{"compound": "chlorine substituted for copper at the (112)[11̄0] symmetrical tilt grain boundary in theta-CuAl₂", "system": "one solute atom per 0.83 nm²", "method": "r²SCAN", "remark": "not checked against measurements; the solute relaxes over 1 Å off that site", "ΔE_seg for the lowest-energy segregation site, bulk CuAl₂ substitutional reference (negative = attractive) [eV]": -1.48}